First-principles data

[HSEsol] CoNi2In3 (P-3m1, No. 164): density of states within about 0.2 eV of the Fermi level = 0.237 states/eV per atom, spin polarisation near the Fermi level = -10.75 %, largest spin moment on one atom = 1.821 μB
[TM] Hf2Ti2IrCu (P4/mmm, No. 123): density of states within about 0.2 eV of the Fermi level = 0.467 states/eV per atom
[LDA] Ti2FePtCo2Al2 (P-4m2, No. 115): density of states within about 0.2 eV of the Fermi level = 0.629 states/eV per atom, spin polarisation near the Fermi level = 9.28 %, largest spin moment on one atom = 0.571 μB
[r²SCAN+SOC] Ca2YPt2PdGa3 (Amm2), at 3 GPa: density of states within about 0.2 eV of the Fermi level = 0.491 states/eV per atom
[LDA] CoIr2Zn (P4mm): density of states within about 0.2 eV of the Fermi level = 1.001 states/eV per atom, mean Fermi velocity = 3.196 10⁵ m/s, spin polarisation near the Fermi level = 4.76 %, largest spin moment on one atom = 0.335 μB
[r2SCAN] Gd2NiZn3 (Pmm2, No. 25): density of states within about 0.2 eV of the Fermi level = 0.691 states/eV per atom, spin polarisation near the Fermi level = 13.26 %, largest spin moment on one atom = 6.936 μB
[r2SCAN] ZrNb2Mn (P4/mmm, No. 123), +4.5% [110] uniaxial strain, lateral dimensions fixed: density of states within about 0.2 eV of the Fermi level = 0.931 states/eV per atom, mean Fermi velocity = 3.705 10⁵ m/s, energy relative to the unstrained cell = 20.12 meV/atom, uniaxial stress, positive in tension = 8.181 GPa
[rVV10] PtCu3 (Pm-3m, No. 221), -1.5% uniaxial strain parallel to [110]: density of states within about 0.2 eV of the Fermi level = 0.467 states/eV per atom, energy relative to the unstrained cell = 1.444 meV/atom, uniaxial stress, positive in tension = -2.405 GPa
[r2SCAN] PdCu4Mg3Zn (Fmm2, No. 42) (remark: doubtful: the k-mesh, or the interpolation on it, may be too coarse): density of states within about 0.2 eV of the Fermi level = 0.300 states/eV per atom
[PBEsol] Ni3Au (I4/mmm), on the lattice of Ni3Cu: density of states within about 0.2 eV of the Fermi level = 1.521 states/eV per atom, spin polarisation near the Fermi level = -72.82 %, largest spin moment on one atom = 0.474 μB
[MS2] HfTe (P63/mmc): density of states within about 0.2 eV of the Fermi level = 0.331 states/eV per atom
[r²SCAN+rVV10] PtWS4 (R-3m), on the lattice of PtWSe4: density of states within about 0.2 eV of the Fermi level = 0.258 states/eV per atom
[PBEsol] YCrNi4 (F-43m, No. 216): density of states within about 0.2 eV of the Fermi level = 1.082 states/eV per atom, spin polarisation near the Fermi level = -3.46 %, largest spin moment on one atom = 3.359 μB
[SOGGA] PdPtSi2 (P4mm, No. 99), +1% [100] uniaxial strain, lateral dimensions fixed: density of states within about 0.2 eV of the Fermi level = 0.187 states/eV per atom, mean Fermi velocity = 7.337 10⁵ m/s, energy relative to the unstrained cell = 0.989 meV/atom, uniaxial stress, positive in tension = 2.351 GPa
[r2SCAN] NbMoCo3Al3 (Pmm2, No. 25): density of states within about 0.2 eV of the Fermi level = 0.518 states/eV per atom, spin polarisation near the Fermi level = 19.23 %, largest spin moment on one atom = 1.889 μB
[r2SCAN] HfNiSi3 (P2/m, No. 10), (100) biaxial strain, ε_∥ = +1.6%, ε_⊥ = 0: density of states within about 0.2 eV of the Fermi level = 0.181 states/eV per atom, energy relative to the unstrained cell = 9.255 meV/atom, mean in-plane stress, positive in tension = 6.104 GPa
[GAM] NiMoO3 (R-3): density of states within about 0.2 eV of the Fermi level = 0.415 states/eV per atom, spin polarisation near the Fermi level = 32.12 %, largest spin moment on one atom = 1.196 μB
[TPSS] WTiSi2 (Pmn21, No. 31): density of states within about 0.2 eV of the Fermi level = 0.448 states/eV per atom
[HISS] Co5Al4Pb (P4/mmm, No. 123): density of states within about 0.2 eV of the Fermi level = 0.256 states/eV per atom, spin polarisation near the Fermi level = -20.64 %, largest spin moment on one atom = 1.917 μB
[r2SCAN] Pd2AuNiSn4 (P-3m1, No. 164): density of states within about 0.2 eV of the Fermi level = 0.410 states/eV per atom, shear modulus (Hill average) = 31.70 GPa, Young's modulus (Hill average) = 86.84 GPa, elastic constant C11 = 136.6 GPa, elastic constant C12 = 100.8 GPa, elastic constant C13 = 94.73 GPa
[r²SCAN+rVV10] CaNi2Sb2 (C2/m, No. 12): density of states within about 0.2 eV of the Fermi level = 0.463 states/eV per atom
[PBEsol] Ru3Rh2NiAl2 (P4/mmm): density of states within about 0.2 eV of the Fermi level = 0.861 states/eV per atom
[PBEsol] Bi4Sb3Se (Pm, No. 6): density of states within about 0.2 eV of the Fermi level = 0.499 states/eV per atom, shear modulus (Hill average) = 13.86 GPa, Young's modulus (Hill average) = 37.48 GPa, Poisson's ratio (Hill average) = 0.352, longitudinal speed of sound in a polycrystal = 2.638 km/s, transverse speed of sound in a polycrystal = 1.261 km/s
[rVV10] CrFe5Cu2 (I4/mmm) (remark: doubtful): density of states within about 0.2 eV of the Fermi level = 0.937 states/eV per atom, spin polarisation near the Fermi level = -38.91 %, largest spin moment on one atom = 1.998 μB, magnetocrystalline anisotropy (positive for an easy axis) = 0.109 meV/atom, magnetocrystalline anisotropy per volume (positive for an easy axis) = 1.515 MJ/m³, orbital moment of the most magnetic element = 0.044 μB